Computed values

[PBE0-D3(BJ)] gas-phase reaction Ti(C5Me5)(OMe)3 → Ti(C5Me5)H(OMe)2 + HCHO (remark: not checked against measurements; the saddle lies below the separated products): H_TS − H_reactants at 298 K, single step = 217.8 kJ/mol, one-step activation entropy at 298 K and 1 bar = -24 J/(mol K)
[r²SCAN+rVV10] diamond(100) slab with O surface coverage of 4.0 atoms per square nanometre, built from the bare (2×1) surface with symmetric dimers, cell area 1.01 nm² (remark: a rebuilt layer, which a real surface needn't reach; from a provisional projection; its electronic state is in doubt; r2SCAN+rVV10's magnetism here may be an artefact): ⟨ICOHP⟩ of O–C bonds, added O bound to 2 C = -11.48 eV, mean O-C bond order (ICOBI) for added O bonded to 2 C = 0.94
[DLPNO-CCSD(T)/CBS//B3LYP-D4 plus ωB97M-V/SMD solvation] Si–C bond cleavage in Si(OH)3-CH2SiH3 (SiC or SiCO cluster model) via acid hydrolysis with H3O⁺ in water, 1 further explicit water, etchant at 1 mol/L, dissociative path (remark: this method missed its lab check; the change with temperature is unreliable; with so few waters the separated reactants lie too high, so the etchant seems too reactive): log10 k (Eyring, per bond, k in s⁻¹, 80 °C, 1 M etchant) = -11.6, log10 k (Eyring, per bond, k in s⁻¹, 160 °C, 1 M etchant) = -8.5
[B2GP-PLYP-D3(BJ)//ωB97X-D3(BJ)] ionizing electron–GeH(NH2) collision producing GeH + NH2⁺ + 2e in the gas phase (remark: not checked against measurements): thermodynamic threshold (T = 0 K) = 14.84 eV
[rev-vdW-DF2] CH2CHCH2 adsorbed on the Co/Si-terminated CoSi2(110) surface: shortest C-Co distance (adsorbate C, surface Co) = 2.04 Å, shortest C-Si distance (adsorbate C, surface Si) = 1.93 Å, max. C-H bond length (adsorbate) = 1.10 Å, max. C-C bond length (adsorbate) = 1.50 Å
[RPBE on rescaled PBEsol geometries] Co (No. 194), unsupported 1.06-nm-thick nanosheet with (10-10) faces, made, 10 atomic planes, both surfaces ending in Co 0.71 Å above the adjacent plane as cut: density of states at the Fermi level = 0.918 states/(eV atom)
[ωB97M-V//PBE0-D3(BJ)] gas-phase reaction Ta(CH3O)5 → Ta(CH3O)3(HCHO) + CH3OH (remark: this method missed its lab check on main-group barriers): transition-state enthalpy relative to reactants at 298 K, one step = 190.7 kJ/mol
[r²SCAN] 4H-SiC (P63mc), interstitial Co (remark: a lower state may be missing): on-site magnetic moment of Co in the +1 charge state, integrated over the PAW sphere = 1.59 μ_B, on-site magnetic moment of Co in the 0 charge state, integrated over the PAW sphere = 0.72 μ_B